First-principles data

DFT (r2SCAN) predicts that Ti$_{3}$CTe$_{3}$ (P2$_{1}$/m) has a density of states at the Fermi level with spin-orbit coupling of 0.37 per eV per atom.